{"compound": "monoclinic PdMn2Na2O6", "space_group": "C2/m", "method": "r²SCAN+U", "⟨q_Bader⟩(Na) [e]": 0.88, "⟨q_Bader⟩(Mn) [e]": 1.80, "⟨q_Bader⟩(Pd) [e]": 1.44, "⟨q_Bader⟩(O) [e]": -1.13}
{"compound": "LuPa2O6", "space_group": "Immm", "method": "DFT-r2SCAN", "⟨q_Bader⟩(Lu) [e]": 2.26, "⟨q_Bader⟩(Pa) [e]": 2.85, "⟨q_Bader⟩(O) [e]": -1.33}
{"compound": "tetragonal Al4Ga2AgLa", "space_group": "P4/mmm", "method": "DFT-r2SCAN", "⟨q_Bader⟩(La) [e]": 1.42, "⟨q_Bader⟩(Ag) [e]": -2.69, "⟨q_Bader⟩(Ga) [e]": -1.70, "⟨q_Bader⟩(Al) [e]": 1.17}
{"compound": "tetragonal BiMn2Y5", "space_group": "I4/mcm", "method": "DFT-r2SCAN", "⟨q_Bader⟩(Y) [e]": 1.15, "⟨q_Bader⟩(Mn) [e]": -1.84, "⟨q_Bader⟩(Bi) [e]": -2.09}
{"compound": "monoclinic KBSe3", "space_group": "Cc", "method": "r²SCAN+rVV10", "⟨q_Bader⟩(K) [e]": 0.83, "⟨q_Bader⟩(B) [e]": 0.85, "⟨q_Bader⟩(Se) [e]": -0.56}
{"compound": "orthorhombic W3O8", "space_group": "Pbam", "method": "r²SCAN+U", "⟨q_Bader⟩(W) [e]": 3.03, "⟨q_Bader⟩(O) [e]": -1.13}
{"compound": "Y2AgGa3", "space_group": "Cm", "method": "DFT-r2SCAN", "⟨q_Bader⟩(Y) [e]": 1.61, "⟨q_Bader⟩(Ag) [e]": -0.98, "⟨q_Bader⟩(Ga) [e]": -0.74}
{"compound": "tetragonal CaAlCmO4", "space_group": "I4mm", "method": "DFT-r2SCAN", "⟨q_Bader⟩(Ca) [e]": 1.58, "⟨q_Bader⟩(Al) [e]": 2.59, "average Bader charge of Cm [e]": 2.07, "⟨q_Bader⟩(O) [e]": -1.56}
{"compound": "monoclinic HgPuS2O8", "space_group": "C2/m", "method": "r²SCAN+rVV10", "⟨q_Bader⟩(Hg) [e]": 0.32, "⟨q_Bader⟩(Pu) [e]": 2.59, "⟨q_Bader⟩(S) [e]": 4.11, "⟨q_Bader⟩(O) [e]": -1.39}
{"compound": "hexagonal neodymium heptatantalate", "space_group": "P-6c2", "method": "DFT-r2SCAN", "⟨q_Bader⟩(Nd) [e]": 2.31, "⟨q_Bader⟩(Ta) [e]": 3.07, "⟨q_Bader⟩(O) [e]": -1.25}
{"compound": "trigonal CoCeKF6", "space_group": "P-31c", "method": "r²SCAN+U", "⟨q_Bader⟩(K) [e]": 0.91, "⟨q_Bader⟩(Ce) [e]": 2.33, "⟨q_Bader⟩(Co) [e]": 1.54, "⟨q_Bader⟩(F) [e]": -0.80}
{"compound": "La2CuGa", "space_group": "P4/mmm", "method": "DFT-r2SCAN", "⟨q_Bader⟩(La) [e]": 1.19, "⟨q_Bader⟩(Cu) [e]": -1.14, "⟨q_Bader⟩(Ga) [e]": -1.24}
{"compound": "K2ReF6", "space_group": "P-3m1", "method": "DFT-r2SCAN", "⟨q_Bader⟩(K) [e]": 0.92, "⟨q_Bader⟩(Re) [e]": 2.51, "⟨q_Bader⟩(F) [e]": -0.72}
{"compound": "tetragonal AgSmAs2", "space_group": "P4/nmm", "method": "DFT-r2SCAN", "⟨q_Bader⟩(Sm) [e]": 1.65, "⟨q_Bader⟩(Ag) [e]": 0.02, "⟨q_Bader⟩(As) [e]": -0.83}
{"compound": "rhombohedral Ga4RuNi2Sr", "space_group": "R-3m", "method": "DFT-r2SCAN", "⟨q_Bader⟩(Sr) [e]": 1.33, "⟨q_Bader⟩(Ni) [e]": -0.43, "⟨q_Bader⟩(Ru) [e]": -0.66, "⟨q_Bader⟩(Ga) [e]": 0.05}
{"compound": "LiMnF5", "space_group": "Pmmn", "method": "r²SCAN+U", "⟨q_Bader⟩(Li) [e]": 0.93, "⟨q_Bader⟩(Mn) [e]": 2.32, "⟨q_Bader⟩(F) [e]": -0.65}
{"compound": "orthorhombic Sn2La5C2", "space_group": "Pbam", "method": "DFT-r2SCAN", "⟨q_Bader⟩(La) [e]": 1.27, "⟨q_Bader⟩(Sn) [e]": -1.89, "⟨q_Bader⟩(C) [e]": -1.28}
{"compound": "tetragonal GaTi2HfC", "space_group": "P4/mmm", "method": "DFT-r2SCAN", "⟨q_Bader⟩(Hf) [e]": 1.41, "⟨q_Bader⟩(Ti) [e]": 1.27, "⟨q_Bader⟩(Ga) [e]": -1.58, "⟨q_Bader⟩(C) [e]": -2.37}
{"compound": "orthorhombic SnIn2S4", "space_group": "Pnma", "method": "DFT-r2SCAN", "⟨q_Bader⟩(In) [e]": 1.41, "⟨q_Bader⟩(Sn) [e]": 1.09, "⟨q_Bader⟩(S) [e]": -0.98}
{"compound": "K2ZrSi3O9·H2O", "space_group": "P212121", "method": "DFT-r2SCAN", "⟨q_Bader⟩(K) [e]": 0.89, "⟨q_Bader⟩(Zr) [e]": 2.76, "⟨q_Bader⟩(H) [e]": 0.62, "⟨q_Bader⟩(Si) [e]": 3.33, "⟨q_Bader⟩(O) [e]": -1.58}
{"compound": "orthorhombic ordered Rb0.5Li0.5LaS2", "space_group": "Cmcm", "method": "r²SCAN+rVV10", "⟨q_Bader⟩(Rb) [e]": 0.82, "⟨q_Bader⟩(Li) [e]": 0.87, "⟨q_Bader⟩(La) [e]": 1.91, "⟨q_Bader⟩(S) [e]": -1.38}
{"compound": "Ti3Al", "space_group": "Pm-3n", "method": "DFT-r2SCAN", "⟨q_Bader⟩(Ti) [e]": 0.51, "⟨q_Bader⟩(Al) [e]": -1.53}
{"compound": "hexagonal La3S5", "space_group": "P63/mcm", "method": "DFT-r2SCAN", "⟨q_Bader⟩(La) [e]": 1.91, "⟨q_Bader⟩(S) [e]": -1.15}
{"compound": "orthorhombic HfLi2Cs2Se4", "space_group": "C222", "method": "r²SCAN+rVV10", "⟨q_Bader⟩(Cs) [e]": 0.80, "⟨q_Bader⟩(Li) [e]": 0.88, "⟨q_Bader⟩(Hf) [e]": 1.89, "⟨q_Bader⟩(Se) [e]": -1.31}